DFT results

r²SCAN predicts that SrAu2O2 (space group I41/amd) has a ΔHf of -1.26 eV per atom. PBEsol gives CsRbCa2Bi2 (space group P4mm) an average electron effective mass of 0.16 m_0. PET-OMat-S (machine-learned potential) predicts that CuIrMg2O6 (space group No. 146) has a shear modulus (VRH average) of 52.65 GPa, a modulus of elasticity (Hill average) of 140.4 GPa, an elastic modulus C11 of 234.6 GPa, an elastic modulus C12 of 114.1 GPa, an elastic modulus C13 of 93.77 GPa and an elastic modulus C33 of 199.2 GPa. r²SCAN predicts that F3K3O3Te (space group No. 146) (+3% equibiaxial strain in (0001), other strain components zero) has an average electron effective mass of 0.76 m_0.